Compound  System  Theory  Remark  Result
protonolysis reaction IrH2F4(g) + H2(g) → IrH3F3(g) + HF(g)  -  r²SCAN-D4//ωB97X-D3(BJ)  the same calculation in ωB97M-V missed its lab check on transition metals' reaction enthalpies; a species has a lower, rearranged form; strong spin-orbit coupling is left out; a species is a high-lying quartet, not what would really form  ΔH of reaction at 298 K 49.5 kJ mol⁻¹
protonolysis reaction Si(OCH3)3(OH)(g) + H2O(g) → Si(OCH3)2(OH)2(g) + CH3OH(g)  -  PW6B95-D3(BJ)//ωB97X-D3(BJ)  -  ΔH of reaction at 298 K 2.3 kJ mol⁻¹
the gas-phase ligand exchange SiH3N(CH3)2 + BBr3 → SiH2BrN(CH3)2 + BHBr2  -  r²SCAN-D4//ωB97X-D3(BJ)  not checked against measurements  ΔH of reaction at 298 K -46.7 kJ mol⁻¹
gas-phase formation of PtH2F4 and BH2F from PtHF5 and BH3 via ligand exchange  -  CCSD(T)//ωB97X-D3(BJ)  not checked against measurements; a large T1 diagnostic; a species has a lower, rearranged form; strong spin-orbit coupling is left out  ΔH of reaction at 298 K -656.6 kJ mol⁻¹
protonolysis reaction Sn(CH3)4(g) + CH3SH(g) → Sn(CH3S)(CH3)3(g) + CH4(g)  -  PW6B95-D3(BJ)//ωB97X-D3(BJ)  -  ΔH of reaction at 298 K -87.5 kJ mol⁻¹
the gas-phase ligand exchange Mo(CH2CHCH2)4 + BH3 → MoH(CH2CHCH2)3 + BH2CH2CHCH2  -  PBE0-D3(BJ)//ωB97X-D3(BJ)  not checked against measurements  ΔH of reaction at 298 K 11.4 kJ mol⁻¹
bimolecular gas-phase insertion step SiHCl + SiHCl3 → SiH2ClSiCl3  -  r²SCAN-D4//ωB97X-D3(BJ)  -  ΔH of reaction at 298 K -202.9 kJ mol⁻¹
the gas-phase insertion RuCl4 + SiH2 → Ru(SiH2Cl)Cl3  -  PW6B95-D3(BJ)//ωB97X-D3(BJ)  the same calculation in ωB97M-V missed its lab check on transition metals' reaction enthalpies; a ground state's spin is unsure  ΔH of reaction at 298 K -369.2 kJ mol⁻¹
the gas-phase insertion TiF4 + SiHCl → Ti(SiHClF)F3  -  PBE0-D3(BJ)//ωB97X-D3(BJ)  the same calculation in ωB97M-V missed its lab check on transition metals' reaction enthalpies  ΔH of reaction at 298 K -131.7 kJ mol⁻¹
gas-phase reaction of WO2Cl2 with HN(CH3)2 giving WO2(N(CH3)2)Cl and HCl  -  r²SCAN-D4//ωB97X-D3(BJ)  the same calculation in ωB97M-V missed its lab check on transition metals' reaction enthalpies  ΔH of reaction at 298 K 10.2 kJ mol⁻¹
VOCl3 + CH3OH → V(CH3O)(OH)Cl3 (addition, gas phase)  -  ωB97M-V//ωB97X-D3(BJ)  not checked against measurements  ΔH of reaction at 298 K 45.8 kJ mol⁻¹; free enthalpy of reaction ΔrG at 100 °C and 1 bar 106.5 kJ mol⁻¹; free enthalpy of reaction ΔrG at 200 °C and 1 bar 123.1 kJ mol⁻¹; free enthalpy of reaction ΔrG at 300 °C and 1 bar 139.4 kJ mol⁻¹; free enthalpy of reaction ΔrG at 400 °C and 1 bar 155.6 kJ mol⁻¹
homogeneous gas reaction NbCl5 + GeH3 → NbCl4 + GeH3Cl (abstraction route)  -  CCSD(T)//ωB97X-D3(BJ)  the same calculation in ωB97M-V missed its lab check on transition metals' reaction enthalpies  ΔH of reaction at 298 K -127.6 kJ mol⁻¹
bimolecular gas-phase insertion step SiF2 + RuF5 → Ru(SiF3)F4  -  r²SCAN-D4//ωB97X-D3(BJ)  the same calculation in ωB97M-V missed its lab check on transition metals' reaction enthalpies; a species has a lower, rearranged form  ΔH of reaction at 298 K -405.6 kJ mol⁻¹
gas-phase formation of Hf(CH3)I3 and In(CH3)2I from HfI4 and In(CH3)3 via ligand exchange  -  CCSD(T)//ωB97X-D3(BJ)  not checked against measurements  ΔH of reaction at 298 K -6.0 kJ mol⁻¹
gas-phase formation of MoH4Cl and BH2Cl from MoH3Cl2 and BH3 via ligand exchange  -  r²SCAN-D4//ωB97X-D3(BJ)  not checked against measurements  ΔH of reaction at 298 K 56.1 kJ mol⁻¹
gas-phase reaction between Si(OCH3)4 and atomic Cl yielding Si(OCH2)(OCH3)3 and HCl by abstraction  -  r²SCAN-D4//ωB97X-D3(BJ)  -  ΔH of reaction at 298 K -42.4 kJ mol⁻¹
the gas-phase ligand exchange HfH3Cl + BH3 → HfH4 + BH2Cl  -  ωB97M-V//ωB97X-D3(BJ)  not checked against measurements  ΔH of reaction at 298 K 123.6 kJ mol⁻¹; free enthalpy of reaction ΔrG at 100 °C and 1 bar 124.0 kJ mol⁻¹; free enthalpy of reaction ΔrG at 200 °C and 1 bar 124.3 kJ mol⁻¹; free enthalpy of reaction ΔrG at 300 °C and 1 bar 124.5 kJ mol⁻¹; free enthalpy of reaction ΔrG at 400 °C and 1 bar 124.8 kJ mol⁻¹
gas-phase protolysis Mo((CH3)3CN)2Cl2 + CH3OH → Mo((CH3)3CN)2(CH3O)Cl + HCl  -  PW6B95-D3(BJ)//ωB97X-D3(BJ)  the same calculation in ωB97M-V missed its lab check on transition metals' reaction enthalpies  ΔH of reaction at 298 K 35.8 kJ mol⁻¹
protonolysis reaction RhH(CO)4(g) + CH3SH(g) → Rh(CH3S)(CO)4(g) + H2(g)  -  ωB97M-V//ωB97X-D3(BJ)  this method missed its lab check on transition metals' reaction enthalpies  ΔH of reaction at 298 K 19.2 kJ mol⁻¹; free enthalpy of reaction ΔrG at 100 °C and 1 bar 35.8 kJ mol⁻¹; free enthalpy of reaction ΔrG at 200 °C and 1 bar 40.4 kJ mol⁻¹; free enthalpy of reaction ΔrG at 300 °C and 1 bar 44.7 kJ mol⁻¹; free enthalpy of reaction ΔrG at 400 °C and 1 bar 48.9 kJ mol⁻¹
gas-phase oxygen transfer Ru(cymene) + N2O → RuO(cymene) + N2  cymene: p-cymene  r²SCAN-D4//ωB97X-D3(BJ) (ωB97X-V for some structures)  the same calculation in ωB97M-V missed its lab check on transition metals' reaction enthalpies  ΔH of reaction at 298 K -341.5 kJ mol⁻¹
gas-phase formation of Pt(CH3)Cl(CO)2 and Ga(CH3)2Cl from PtCl2(CO)2 and Ga(CH3)3 via ligand exchange  -  r²SCAN-D4//ωB97X-D3(BJ)  not checked against measurements  ΔH of reaction at 298 K -85.0 kJ mol⁻¹
gas-phase reaction between Si(CH3)4 and atomic O yielding Si(CH2)(CH3)3 and OH by abstraction  -  ωB97M-V//ωB97X-D3(BJ)  -  ΔH of reaction at 298 K -4.9 kJ mol⁻¹; free enthalpy of reaction ΔrG at 100 °C and 1 bar -25.4 kJ mol⁻¹; free enthalpy of reaction ΔrG at 200 °C and 1 bar -30.7 kJ mol⁻¹; free enthalpy of reaction ΔrG at 300 °C and 1 bar -36.0 kJ mol⁻¹; free enthalpy of reaction ΔrG at 400 °C and 1 bar -41.4 kJ mol⁻¹
homogeneous gas reaction NbI5 + SiCl3 → NbI4 + SiCl3I (abstraction route)  -  ωB97M-V//ωB97X-D3(BJ)  this method missed its lab check on transition metals' reaction enthalpies  ΔH of reaction at 298 K -209.2 kJ mol⁻¹; free enthalpy of reaction ΔrG at 100 °C and 1 bar -206.9 kJ mol⁻¹; free enthalpy of reaction ΔrG at 200 °C and 1 bar -206.4 kJ mol⁻¹; free enthalpy of reaction ΔrG at 300 °C and 1 bar -205.8 kJ mol⁻¹; free enthalpy of reaction ΔrG at 400 °C and 1 bar -205.2 kJ mol⁻¹
oxidative addition reaction Ru(CH2CHCH2)2 + HCl → RuH(CH2CHCH2)2Cl in the gas phase  -  ωB97M-V//ωB97X-D3(BJ)  this method missed its lab check on transition metals' reaction enthalpies; a species has a lower, rearranged form  ΔH of reaction at 298 K -127.1 kJ mol⁻¹; free enthalpy of reaction ΔrG at 100 °C and 1 bar -72.4 kJ mol⁻¹; free enthalpy of reaction ΔrG at 200 °C and 1 bar -57.3 kJ mol⁻¹; free enthalpy of reaction ΔrG at 300 °C and 1 bar -42.3 kJ mol⁻¹; free enthalpy of reaction ΔrG at 400 °C and 1 bar -27.3 kJ mol⁻¹